DFT results

Calculations on Nb3TaCo12 (P4/mmm) with PET-OMat-S (machine-learned potential) yield a volume per atom of 12 Å³/atom.